Relaxed structures from a DFT study of interstitial C at the Frank partial of interstitial type in C (Fd-3m)

They can include metastable forms and reference structures, such as a clean host or a free molecule. Learned potentials proposed many of the starting structures, and made any amorphous part.

The defect in the dipole's cell (C625), relaxed in r2SCAN:
625
Lattice="13.1884 -13.3421 0.0001 13.2961 13.3421 0.0001 0 0 10.0687" pbc="T T T"
C 16.674 -8.156 0.002
C 16.702 -6.63 0.026
C 12.284 -6.461 0.007
C 18.185 -6.26 0.047
C 9.33 -6.069 0.002
C 13.763 -5.959 0.019
C 9.314 -4.503 0.025
C 13.776 -4.416 0.044
C 10.794 -3.914 0.042
C 15.318 3.932 0.029
C 12.339 4.425 0.04
C 16.796 4.53 0.007
C 12.348 5.965 0.016
C 7.924 6.249 0.047
C 13.824 6.471 0
C 9.406 6.624 0.026
C 9.433 8.151 0.003
C 18.209 -4.7 0.062
C 19.682 -4.334 0.064
C 15.275 -3.948 0.058
C 19.735 -2.759 0.083
C 15.304 -2.373 0.086
C 10.787 -2.345 0.072
C 7.783 -1.942 0.08
C 16.822 -1.906 0.109
C 12.296 -1.815 0.077
C 12.309 -0.249 0.1
C 16.817 -0.245 0.143
C 13.817 0.26 0.094
C 13.824 1.827 0.068
C 9.321 1.922 0.12
C 10.823 2.389 0.088
C 15.33 2.362 0.053
C 6.37 2.741 0.088
C 10.843 3.953 0.059
C 6.424 4.319 0.068
C 7.899 4.686 0.064
C 9.33 0.306 0.184
C 7.853 -0.164 0.29
C 19.558 0.239 0.667
C 5.33 -0.901 1.006
C 23.544 -1.246 1.143
C 3.875 -0.722 1.073
C 22.185 -0.702 1.097
C 3.865 0.713 1.095
C 22.15 0.731 1.088
C 2.529 1.259 1.146
C 12.986 -12.577 1.163
C 15.846 -10.585 1.206
C 11.578 -10.53 1.199
C 13.003 -10.009 1.209
C 8.637 -8.684 1.23
C 13.012 -8.493 1.236
C 10.091 -8.062 1.238
C 14.475 -8.013 1.248
C 7.136 -6.3 1.242
C 7.117 -4.745 1.243
C 4.12 -3.133 1.188
C 21.953 -3.119 1.232
C 23.439 -2.751 1.207
C 5.55 -2.387 1.181
C 24.896 1.276 1.162
C 4.155 3.113 1.224
C 21.98 3.167 1.218
C 18.994 4.769 1.245
C 18.974 6.323 1.239
C 16.036 6.552 1.247
C 11.632 8.017 1.246
C 16.016 8.081 1.226
C 13.092 8.501 1.23
C 17.473 8.712 1.215
C 13.097 10.015 1.204
C 14.518 10.538 1.189
C 14.486 12.074 1.153
C 13.103 12.585 1.161
C 17.394 -8.729 1.258
C 18.913 -6.857 1.307
C 10.074 -6.532 1.257
C 14.495 -6.489 1.273
C 15.981 -6.057 1.288
C 11.545 -5.961 1.27
C 20.415 -4.945 1.307
C 16.009 -4.503 1.312
C 11.541 -4.414 1.294
C 17.502 -4.09 1.329
C 8.568 -4.033 1.287
C 13.036 -3.892 1.306
C 8.537 -2.416 1.327
C 13.045 -2.337 1.33
C 10.039 -1.83 1.341
C 14.56 -1.837 1.341
C 20.7 1.017 1.31
C 11.568 1.848 1.346
C 16.085 1.85 1.321
C 13.077 2.347 1.326
C 17.578 2.436 1.282
C 20.553 2.472 1.272
C 13.081 3.903 1.301
C 8.621 4.09 1.332
C 17.546 4.055 1.269
C 14.573 4.428 1.285
C 10.11 4.508 1.313
C 5.698 4.932 1.306
C 14.566 5.975 1.262
C 10.132 6.057 1.288
C 11.616 6.494 1.27
C 7.199 6.845 1.307
C 8.716 8.722 1.263
C 17.557 -2.484 1.369
C 14.571 -0.264 1.357
C 10.065 -0.234 1.404
C 11.565 0.276 1.369
C 16.082 0.256 1.377
C 7.086 2.093 1.418
C 8.585 2.498 1.369
C 19.086 -2.131 1.455
C 7.121 0.435 1.662
C 19.28 -0.566 1.84
C 5.732 -0.067 2.155
C 4.635 1.047 2.342
C 13.666 -12.065 2.424
C 3.355 -2.727 2.433
C 3.248 -1.241 2.362
C 21.544 -1.044 2.42
C 1.858 -0.753 2.398
C 24.243 -0.749 2.412
C 1.85 0.756 2.406
C 24.234 0.76 2.408
C 22.843 1.25 2.387
C 12.428 12.073 2.42
C 13.708 -10.527 2.461
C 10.863 -10.033 2.466
C 15.153 -10.047 2.471
C 10.836 -8.527 2.49
C 15.192 -8.548 2.501
C 16.675 -8.155 2.519
C 12.286 -7.986 2.5
C 7.869 -6.733 2.504
C 16.705 -6.627 2.542
C 12.286 -6.46 2.523
C 9.331 -6.067 2.52
C 13.764 -5.958 2.536
C 9.315 -4.503 2.542
C 6.381 -4.315 2.489
C 6.323 -2.758 2.476
C 21.266 -2.523 2.507
C 20.522 0.055 2.451
C 4.863 2.518 2.476
C 22.748 2.741 2.454
C 19.781 2.819 2.518
C 15.321 3.928 2.547
C 19.723 4.357 2.512
C 16.799 4.52 2.528
C 21.188 5.076 2.496
C 12.348 5.965 2.532
C 16.78 6.087 2.509
C 13.824 6.47 2.517
C 9.408 6.623 2.544
C 18.241 6.759 2.497
C 13.821 7.996 2.493
C 9.436 8.15 2.522
C 18.217 8.294 2.482
C 15.27 8.541 2.479
C 10.916 8.551 2.5
C 15.24 10.044 2.453
C 10.952 10.052 2.472
C 12.393 10.534 2.458
C 18.188 -6.257 2.564
C 18.219 -4.694 2.581
C 13.777 -4.417 2.559
C 19.702 -4.344 2.595
C 10.795 -3.914 2.558
C 15.275 -3.948 2.573
C 19.768 -2.787 2.627
C 15.303 -2.381 2.597
C 10.787 -2.345 2.589
C 7.783 -1.941 2.596
C 16.813 -1.915 2.622
C 12.297 -1.815 2.593
C 12.311 -0.25 2.615
C 13.822 0.259 2.609
C 13.827 1.825 2.586
C 9.321 1.921 2.637
C 18.354 1.964 2.56
C 10.824 2.389 2.604
C 15.335 2.358 2.573
C 6.37 2.74 2.605
C 10.844 3.953 2.575
C 6.424 4.319 2.585
C 12.339 4.425 2.556
C 7.9 4.686 2.582
C 7.926 6.248 2.565
C 16.831 -0.3 2.66
C 9.33 0.306 2.701
C 7.853 -0.165 2.807
C 18.332 0.155 2.777
C 5.33 -0.901 3.523
C 3.875 -0.722 3.59
C 3.864 0.714 3.612
C 12.994 -12.577 3.681
C 15.846 -10.585 3.723
C 11.585 -10.529 3.717
C 13.007 -10.008 3.727
C 8.637 -8.693 3.746
C 4.12 -3.133 3.705
C 23.459 -2.758 3.735
C 5.55 -2.387 3.698
C 23.607 -1.26 3.692
C 22.296 -0.711 3.666
C 22.271 0.732 3.656
C 20.823 0.899 3.654
C 2.529 1.259 3.663
C 24.909 1.277 3.682
C 20.564 2.404 3.734
C 4.155 3.113 3.74
C 21.989 3.148 3.728
C 16.016 8.082 3.742
C 13.093 8.501 3.747
C 17.472 8.713 3.732
C 13.099 10.016 3.722
C 14.519 10.539 3.706
C 14.489 12.074 3.67
C 13.107 12.584 3.68
C 17.394 -8.728 3.775
C 13.014 -8.493 3.753
C 10.093 -8.065 3.755
C 14.475 -8.013 3.765
C 18.914 -6.857 3.824
C 10.074 -6.534 3.775
C 14.494 -6.49 3.789
C 7.136 -6.297 3.76
C 15.979 -6.059 3.804
C 11.545 -5.962 3.787
C 20.42 -4.951 3.828
C 7.117 -4.744 3.761
C 16.004 -4.509 3.827
C 11.541 -4.415 3.811
C 17.494 -4.096 3.844
C 8.568 -4.032 3.805
C 13.034 -3.894 3.822
C 21.965 -3.12 3.755
C 8.537 -2.416 3.844
C 13.043 -2.339 3.845
C 16.086 1.841 3.838
C 13.077 2.347 3.842
C 17.583 2.428 3.816
C 13.081 3.902 3.818
C 8.621 4.089 3.849
C 17.545 4.054 3.79
C 14.573 4.427 3.801
C 10.11 4.507 3.83
C 18.99 4.78 3.768
C 5.698 4.932 3.822
C 14.566 5.975 3.779
C 10.133 6.057 3.806
C 18.972 6.328 3.761
C 11.617 6.494 3.787
C 16.036 6.551 3.763
C 7.201 6.843 3.827
C 11.634 8.016 3.763
C 8.721 8.72 3.783
C 17.535 -2.501 3.879
C 19.035 -2.112 3.939
C 10.038 -1.831 3.858
C 14.556 -1.842 3.855
C 14.567 -0.269 3.871
C 10.065 -0.234 3.92
C 16.076 0.241 3.891
C 11.564 0.275 3.885
C 11.567 1.847 3.862
C 7.086 2.093 3.935
C 8.585 2.498 3.886
C 18.999 -0.425 4.185
C 7.121 0.435 4.179
C 5.731 -0.066 4.673
C 20.398 0.071 4.755
C 13.668 -12.065 4.945
C 3.249 -1.241 4.88
C 21.49 -1.051 4.893
C 1.858 -0.753 4.917
C 24.271 -0.751 4.946
C 1.851 0.756 4.926
C 24.261 0.761 4.941
C 4.634 1.047 4.86
C 22.88 1.255 4.919
C 13.71 -10.527 4.98
C 10.867 -10.031 4.984
C 15.153 -10.047 4.989
C 10.839 -8.527 5.007
C 15.191 -8.548 5.018
C 16.675 -8.156 5.036
C 12.287 -7.986 5.018
C 7.869 -6.736 5.019
C 12.285 -6.461 5.041
C 9.331 -6.069 5.037
C 6.381 -4.314 5.007
C 6.323 -2.758 4.993
C 3.355 -2.727 4.951
C 21.253 -2.524 5.006
C 4.862 2.518 4.993
C 22.757 2.742 4.973
C 19.788 2.779 5.007
C 19.729 4.34 5.013
C 16.795 4.525 5.043
C 21.188 5.069 5.009
C 12.348 5.965 5.049
C 16.778 6.09 5.025
C 13.824 6.471 5.033
C 18.239 6.762 5.015
C 13.821 7.996 5.01
C 9.437 8.149 5.04
C 18.216 8.296 5
C 10.919 8.547 5.02
C 15.27 8.542 4.996
C 10.958 10.046 4.994
C 15.241 10.045 4.97
C 12.399 10.531 4.98
C 12.446 12.07 4.951
C 16.703 -6.629 5.059
C 18.186 -6.259 5.08
C 13.762 -5.961 5.053
C 18.213 -4.697 5.095
C 9.314 -4.503 5.059
C 13.773 -4.42 5.076
C 19.69 -4.335 5.101
C 15.268 -3.954 5.089
C 10.794 -3.915 5.075
C 19.743 -2.756 5.123
C 15.29 -2.388 5.114
C 10.786 -2.345 5.105
C 7.783 -1.941 5.114
C 16.791 -1.926 5.139
C 12.294 -1.817 5.109
C 12.307 -0.25 5.131
C 13.813 0.257 5.124
C 13.823 1.824 5.101
C 18.332 1.965 5.091
C 10.823 2.389 5.121
C 15.331 2.355 5.089
C 6.37 2.74 5.122
C 15.319 3.928 5.063
C 10.843 3.953 5.092
C 6.424 4.319 5.102
C 12.338 4.425 5.073
C 7.9 4.685 5.099
C 7.926 6.246 5.083
C 9.408 6.622 5.062
C 16.783 -0.303 5.192
C 9.33 0.306 5.218
C 9.321 1.921 5.153
C 7.853 -0.165 5.324
C 18.257 0.161 5.297
C 5.33 -0.9 6.041
C 3.875 -0.722 6.108
C 3.864 0.713 6.13
C 22.234 0.728 6.136
C 20.779 0.906 6.068
C 12.996 -12.577 6.207
C 15.846 -10.585 6.241
C 11.585 -10.529 6.237
C 13.006 -10.008 6.246
C 4.12 -3.132 6.223
C 23.449 -2.758 6.248
C 5.55 -2.387 6.215
C 23.581 -1.257 6.196
C 22.248 -0.712 6.151
C 2.529 1.259 6.182
C 24.912 1.277 6.208
C 20.557 2.401 6.23
C 21.985 3.146 6.239
C 17.472 8.714 6.25
C 13.101 10.014 6.241
C 14.521 10.538 6.226
C 14.493 12.073 6.192
C 13.113 12.584 6.204
C 8.635 -8.696 6.26
C 17.393 -8.729 6.292
C 13.013 -8.494 6.271
C 10.091 -8.067 6.271
C 14.474 -8.014 6.282
C 18.912 -6.858 6.341
C 10.073 -6.536 6.291
C 14.492 -6.493 6.306
C 7.136 -6.299 6.276
C 15.976 -6.062 6.321
C 11.543 -5.964 6.304
C 20.412 -4.946 6.339
C 7.117 -4.745 6.277
C 15.998 -4.514 6.343
C 11.539 -4.417 6.328
C 8.568 -4.033 6.321
C 13.031 -3.897 6.339
C 21.952 -3.12 6.265
C 17.572 2.444 6.329
C 4.155 3.113 6.258
C 13.079 3.903 6.334
C 17.539 4.063 6.302
C 14.57 4.43 6.317
C 10.11 4.507 6.347
C 18.993 4.769 6.276
C 5.697 4.931 6.339
C 14.564 5.977 6.294
C 10.133 6.056 6.323
C 18.974 6.324 6.273
C 11.617 6.493 6.305
C 16.033 6.556 6.278
C 7.198 6.844 6.341
C 11.635 8.014 6.281
C 16.015 8.084 6.259
C 13.094 8.5 6.266
C 8.715 8.721 6.295
C 17.486 -4.102 6.358
C 17.52 -2.512 6.387
C 8.537 -2.416 6.361
C 13.038 -2.341 6.362
C 19.02 -2.114 6.424
C 10.038 -1.831 6.375
C 14.543 -1.846 6.372
C 14.547 -0.27 6.388
C 10.065 -0.234 6.437
C 16.035 0.235 6.408
C 11.562 0.275 6.402
C 11.566 1.848 6.378
C 16.072 1.844 6.355
C 13.073 2.347 6.358
C 8.585 2.498 6.404
C 8.621 4.089 6.366
C 7.086 2.093 6.452
C 18.973 -0.45 6.612
C 7.122 0.435 6.697
C 5.732 -0.066 7.19
C 20.362 0.072 7.185
C 3.249 -1.241 7.399
C 21.465 -1.051 7.382
C 1.86 -0.753 7.437
C 1.851 0.756 7.446
C 4.635 1.047 7.377
C 22.834 1.244 7.428
C 13.667 -12.065 7.466
C 13.708 -10.528 7.499
C 10.859 -10.036 7.501
C 15.152 -10.048 7.507
C 10.834 -8.531 7.524
C 15.19 -8.55 7.536
C 12.284 -7.989 7.535
C 7.869 -6.737 7.535
C 6.381 -4.315 7.523
C 6.323 -2.758 7.51
C 3.356 -2.727 7.469
C 21.236 -2.526 7.514
C 24.25 -0.752 7.455
C 24.232 0.758 7.455
C 4.863 2.518 7.51
C 22.742 2.734 7.488
C 19.778 2.775 7.516
C 19.73 4.338 7.525
C 21.186 5.067 7.523
C 16.775 6.096 7.538
C 18.24 6.76 7.529
C 13.821 7.996 7.528
C 18.217 8.295 7.516
C 10.916 8.547 7.535
C 15.27 8.541 7.514
C 10.953 10.047 7.508
C 15.241 10.044 7.489
C 12.395 10.532 7.495
C 12.433 12.071 7.464
C 16.673 -8.157 7.553
C 16.7 -6.632 7.576
C 12.283 -6.463 7.558
C 18.183 -6.261 7.597
C 9.33 -6.07 7.554
C 13.759 -5.963 7.57
C 18.205 -4.702 7.611
C 9.314 -4.504 7.576
C 13.77 -4.424 7.594
C 19.681 -4.336 7.612
C 15.261 -3.96 7.607
C 10.794 -3.915 7.593
C 19.723 -2.761 7.625
C 15.281 -2.396 7.629
C 10.786 -2.345 7.624
C 7.783 -1.941 7.631
C 12.294 -1.816 7.628
C 13.808 0.259 7.643
C 13.818 1.828 7.617
C 18.321 2.002 7.583
C 10.823 2.389 7.639
C 15.32 2.363 7.601
C 6.37 2.74 7.64
C 15.314 3.935 7.576
C 10.843 3.953 7.61
C 6.423 4.319 7.619
C 12.338 4.425 7.591
C 16.79 4.542 7.553
C 7.899 4.686 7.616
C 12.348 5.965 7.567
C 7.924 6.248 7.599
C 13.824 6.471 7.551
C 9.407 6.622 7.577
C 9.434 8.147 7.554
C 16.769 -1.944 7.65
C 16.755 -0.318 7.683
C 12.305 -0.249 7.651
C 18.216 0.083 7.719
C 9.33 0.306 7.735
C 9.321 1.921 7.671
C 7.853 -0.165 7.841
C 5.331 -0.901 8.559
C 3.876 -0.722 8.626
C 3.865 0.713 8.648
C 20.709 0.872 8.58
C 12.985 -12.578 8.722
C 4.121 -3.133 8.74
C 5.55 -2.387 8.732
C 23.565 -1.257 8.704
C 22.226 -0.722 8.654
C 22.18 0.715 8.656
C 2.53 1.259 8.699
C 24.893 1.275 8.722
C 14.518 10.538 8.743
C 14.487 12.074 8.708
C 13.103 12.584 8.718
C 15.846 -10.585 8.759
C 11.576 -10.531 8.754
C 13.001 -10.01 8.763
C 8.629 -8.699 8.776
C 17.393 -8.729 8.81
C 13.01 -8.496 8.788
C 10.088 -8.069 8.787
C 14.471 -8.016 8.8
C 10.072 -6.536 8.808
C 14.49 -6.495 8.824
C 7.136 -6.299 8.792
C 15.972 -6.066 8.84
C 11.543 -5.964 8.822
C 7.117 -4.745 8.794
C 11.54 -4.416 8.846
C 8.568 -4.033 8.838
C 21.951 -3.131 8.773
C 23.444 -2.759 8.759
C 20.538 2.382 8.755
C 17.552 2.506 8.808
C 4.155 3.113 8.775
C 21.974 3.139 8.754
C 17.531 4.082 8.803
C 14.571 4.43 8.835
C 18.993 4.773 8.789
C 14.565 5.976 8.813
C 10.132 6.057 8.84
C 18.975 6.324 8.789
C 11.616 6.494 8.822
C 16.035 6.554 8.798
C 11.633 8.016 8.798
C 16.016 8.082 8.778
C 13.092 8.5 8.783
C 8.714 8.716 8.807
C 17.473 8.712 8.767
C 13.097 10.015 8.758
C 18.911 -6.858 8.858
C 20.41 -4.944 8.854
C 15.993 -4.521 8.862
C 17.472 -4.115 8.878
C 13.033 -3.895 8.858
C 17.497 -2.543 8.905
C 8.537 -2.416 8.879
C 13.042 -2.339 8.883
C 18.953 -2.146 8.928
C 10.039 -1.831 8.893
C 14.553 -1.84 8.893
C 18.854 -0.529 8.946
C 14.556 -0.264 8.908
C 11.563 0.276 8.921
C 16.049 0.252 8.919
C 11.566 1.848 8.897
C 16.067 1.862 8.856
C 13.074 2.348 8.877
C 8.585 2.498 8.921
C 13.08 3.903 8.852
C 8.621 4.09 8.883
C 10.11 4.508 8.864
C 5.697 4.932 8.857
C 7.196 6.846 8.858
C 10.065 -0.234 8.956
C 7.086 2.093 8.969
C 7.122 0.435 9.214
C 20.202 -0.201 9.52
C 5.732 -0.067 9.707
C 3.248 -1.241 9.915
C 21.427 -1.095 9.863
C 4.635 1.047 9.894
C 22.803 1.247 9.938
C 13.665 -12.065 9.978
C 13.707 -10.528 10.014
C 10.852 -10.036 10.017
C 15.152 -10.048 10.024
C 10.831 -8.53 10.041
C 6.381 -4.315 10.04
C 6.323 -2.758 10.027
C 3.355 -2.728 9.986
C 21.245 -2.553 10.02
C 1.858 -0.753 9.952
C 24.235 -0.749 9.966
C 18.239 0.422 10.036
C 1.849 0.756 9.96
C 24.212 0.759 9.967
C 18.283 2.031 10.021
C 4.863 2.518 10.027
C 22.729 2.738 10.004
C 19.784 2.783 10.038
C 19.731 4.339 10.043
C 21.187 5.07 10.041
C 18.241 6.758 10.047
C 13.821 7.996 10.045
C 18.217 8.294 10.034
C 15.27 8.541 10.032
C 15.24 10.044 10.005
C 10.948 10.051 10.024
C 12.39 10.534 10.011
C 12.424 12.073 9.979
C 15.19 -8.549 10.053
C 12.283 -7.988 10.052
C 7.869 -6.736 10.052
C 16.778 6.091 10.061
C 10.914 8.55 10.052
